* LiIrIn2 (Fm-3m): DFT-r2SCAN colour CIELAB (L*) 70, colour CIELAB (a*) 1, colour CIELAB (b*) 3, colour CIELAB (C*) 3
* rhombohedral Sc4Ni2RhCu (No. 166): DFT-r2SCAN colour CIELAB (L*) 69, colour CIELAB (a*) 6, colour CIELAB (b*) 8, colour CIELAB (C*) 9
* hexagonal BaRh6As4 (No. 187): DFT-r2SCAN colour CIELAB (L*) 78, colour CIELAB (a*) -4, colour CIELAB (b*) 2, colour CIELAB (C*) 4
* trigonal Rb3Ag2MgBr9 (No. 164): r2SCAN+rVV10 colour CIELAB (L*) 29, colour CIELAB (a*) 14, colour CIELAB (b*) 21, colour CIELAB (C*) 25
* tetragonal TaPdPt6 (No. 123): DFT-r2SCAN colour CIELAB (L*) 85, colour CIELAB (a*) 0.00, colour CIELAB (b*) 1, colour CIELAB (C*) 1
* L21 ScNi2Ga: DFT-r2SCAN colour CIELAB (L*) 76, colour CIELAB (a*) -5, colour CIELAB (b*) 10, colour CIELAB (C*) 11
* orthorhombic MnNiZn (No. 44): DFT-r2SCAN colour CIELAB (L*) 72, colour CIELAB (a*) 1, colour CIELAB (b*) -7, colour CIELAB (C*) 7
* tetragonal Sr2Ni4ZnSb3 (No. 115): DFT-r2SCAN colour CIELAB (L*) 75, colour CIELAB (a*) 1, colour CIELAB (b*) 16, colour CIELAB (C*) 16
* monoclinic CuAg4 (No. 12): DFT-r2SCAN colour CIELAB (L*) 95, colour CIELAB (a*) 0.00, colour CIELAB (b*) 13, colour CIELAB (C*) 13
* PrCu2Si2 (I4/mmm): DFT-r2SCAN colour CIELAB (L*) 75, colour CIELAB (a*) 4, colour CIELAB (b*) 1, colour CIELAB (C*) 4
* tetragonal ordered SrMg2Sn0.5Ge1.5 (No. 115): DFT-r2SCAN colour CIELAB (L*) 72, colour CIELAB (a*) -1, colour CIELAB (b*) -10, colour CIELAB (C*) 10
* tetragonal Ca2ScRh5Si2 (No. 127): DFT-r2SCAN colour CIELAB (L*) 74, colour CIELAB (a*) -1, colour CIELAB (b*) 9, colour CIELAB (C*) 9
* tetragonal Ti4Rh5Al (No. 123): DFT-r2SCAN colour CIELAB (L*) 75, colour CIELAB (a*) 3, colour CIELAB (b*) 0.00, colour CIELAB (C*) 3
* trigonal Y3As2Te (No. 164): r2SCAN+rVV10 colour CIELAB (L*) 59, colour CIELAB (a*) 2, colour CIELAB (b*) -8, colour CIELAB (C*) 9
* orthorhombic MgAgAu (No. 63): DFT-r2SCAN colour CIELAB (L*) 91, colour CIELAB (a*) -1, colour CIELAB (b*) 9, colour CIELAB (C*) 9
* SmZnGa (P63/mmc): DFT-r2SCAN colour CIELAB (L*) 71, colour CIELAB (a*) 3, colour CIELAB (b*) 7, colour CIELAB (C*) 7
* tetragonal FeIr3Al4 (No. 139): DFT-r2SCAN colour CIELAB (L*) 72, colour CIELAB (a*) -2, colour CIELAB (b*) 4, colour CIELAB (C*) 5
* tetragonal La2CuBi4 (No. 115): r2SCAN+rVV10 colour CIELAB (L*) 71, colour CIELAB (a*) 0.00, colour CIELAB (b*) -2, colour CIELAB (C*) 2
* trigonal germanium phosphide (GeP) (No. 164): r2SCAN+rVV10 colour CIELAB (L*) 77, colour CIELAB (a*) 2, colour CIELAB (b*) 0.00, colour CIELAB (C*) 2
* orthorhombic LaNiOs (No. 74): DFT-r2SCAN colour CIELAB (L*) 80, colour CIELAB (a*) 0.00, colour CIELAB (b*) 4, colour CIELAB (C*) 4
* tetragonal DyTiGe (No. 129): DFT-r2SCAN colour CIELAB (L*) 74, colour CIELAB (a*) 2, colour CIELAB (b*) -4, colour CIELAB (C*) 5
* cubic YAu5 (No. 216): DFT-r2SCAN colour CIELAB (L*) 80, colour CIELAB (a*) -2, colour CIELAB (b*) -3, colour CIELAB (C*) 4
* monoclinic Au4Sb2Te3 (No. 12): r2SCAN+rVV10 colour CIELAB (L*) 91, colour CIELAB (a*) 0.00, colour CIELAB (b*) 2, colour CIELAB (C*) 2
* orthorhombic Pd6Au5As (No. 71): DFT-r2SCAN colour CIELAB (L*) 81, colour CIELAB (a*) 1, colour CIELAB (b*) 6, colour CIELAB (C*) 6
* orthorhombic ordered Mg2.5Zn0.5Pd (No. 55): DFT-r2SCAN colour CIELAB (L*) 89, colour CIELAB (a*) 0.00, colour CIELAB (b*) 5, colour CIELAB (C*) 5
* Sr3Pt3Ga8 (Immm): DFT-r2SCAN colour CIELAB (L*) 80, colour CIELAB (a*) 2, colour CIELAB (b*) 4, colour CIELAB (C*) 4
* Rh3IrAl4 (Pmmm): DFT-r2SCAN colour CIELAB (L*) 72, colour CIELAB (a*) 2, colour CIELAB (b*) 3, colour CIELAB (C*) 3
* tetragonal CoPd5As (No. 123): DFT-r2SCAN colour CIELAB (L*) 82, colour CIELAB (a*) -1, colour CIELAB (b*) 1, colour CIELAB (C*) 1
* cubic Mg2IrAu (No. 225): DFT-r2SCAN colour CIELAB (L*) 84, colour CIELAB (a*) 1, colour CIELAB (b*) 6, colour CIELAB (C*) 7
* Zr5Ag (P4/mmm): DFT-r2SCAN colour CIELAB (L*) 81, colour CIELAB (a*) 2, colour CIELAB (b*) 5, colour CIELAB (C*) 5
* SrPd4AlSn2 (R-3m): DFT-r2SCAN colour CIELAB (L*) 82, colour CIELAB (a*) -1, colour CIELAB (b*) 21, colour CIELAB (C*) 21
* hexagonal YNi6Si4 (No. 187): DFT-r2SCAN colour CIELAB (L*) 75, colour CIELAB (a*) -1, colour CIELAB (b*) 6, colour CIELAB (C*) 6